Hg2SSe(11-20) surface (space group P3m1, trigonal), 4.3 Å film; DFT (PBE); electron affinity: 3.98 eV
LaH3 (space group Fm-3m), (110) surface, 9.8 Å film; DFT-LDA; electron affinity: 2.10 eV
MgTiO3 (magnesium titanium oxide), (0001)-cut slab, about 9 Å thick; rev-vdW-DF2; electron affinity: 2.49 eV
In2Ga4SeS5, cadmium dopant on a gallium site (Cd_Ga) (site 1 of 4) in a sheet, 1 in 12; r2SCAN meta-GGA (remark: doubtful); electron affinity: 5.78 eV
Mg2Zn3O5 (magnesium zinc oxide) (space group C2/m, monoclinic), (1 0 0) face, 13.6 Å film; DFT (PBE); electron affinity: 3.92 eV
WSeTe (space group R3m, rhombohedral), nanosheet, 2 layers; PBE+D3(BJ) (remark: doubtful); electron affinity: 3.14 eV
Bi2Sb2S3Te3, sheet; DFT (PBEsol); electron affinity: 4.77 eV
Sb2SeSTe (space group P2/m, monoclinic), nanosheet, 3 layers; r2SCAN meta-GGA; electron affinity: 4.71 eV